Calculated properties

Task: estimate the r2SCAN+rVV10 result for Hf(SO4)2·4H2O (Fddd).
Answer: C11 71.6 GPa, C12 58.4 GPa, C13 37.8 GPa, C22 210 GPa, C23 75.6 GPa and C33 157 GPa

Q: What does r2SCAN+U give for CuNi2(PO4)2 (P-1)?
A: The C11 is 179 GPa, the C12 is 70.7 GPa, the C13 is 74.4 GPa, the C22 is 161 GPa, the C23 is 77.5 GPa and the C33 is 207 GPa.

Q: What does r2SCAN+rVV10 give for C14H12F12I2N2 (P-1)?
A: The C11 is 22.8 GPa, the C12 is 6.7 GPa, the C13 is 13.7 GPa, the C22 is 18.5 GPa, the C23 is 13.1 GPa and the C33 is 33.3 GPa.

Q: What does r2SCAN+U give for CaFeV(P2O7)2 (P1)?
A: The C45 is 2.1 GPa, the C46 is -4.7 GPa and the C56 is 5.0 GPa.

Task: estimate the r2SCAN+rVV10 result for Zr3AsTe3 (P2_1/m).
Answer: C46 2.2 GPa

Q: What does r²SCAN give for CaCu3 (R-3m)?
A: The C11 is 124 GPa, the C12 is 64.1 GPa, the C13 is 61.5 GPa, the C33 is 148 GPa, the C44 is 33.9 GPa and the C14 is 4.4 GPa.

Task: estimate the r²SCAN result for Sr6In2O (Fm-3m).
Answer: C11 30.5 GPa, C12 26.7 GPa and C44 25.1 GPa

Task: estimate the r²SCAN result for NiRh3Ga (Cmcm).
Answer: C44 142 GPa, C55 113 GPa and C66 141 GPa

Q: What does r²SCAN give for Ag7Zn4Al (C2/m)?
A: The C46 is -15.4 GPa.

Q: What does r²SCAN give for La3CuO6 (P2/m)?
A: The C46 is 2.2 GPa.

Q: What does r²SCAN give for MgPd6In (I4mm)?
A: The C11 is 186 GPa, the C12 is 129 GPa, the C13 is 139 GPa, the C33 is 179 GPa, the C44 is 77.4 GPa and the C66 is 60.7 GPa.

Task: estimate the r²SCAN result for RuSi4P4 (P1).
Answer: C11 223 GPa, C12 68.8 GPa, C13 90.1 GPa, C22 270 GPa, C23 51.6 GPa and C33 244 GPa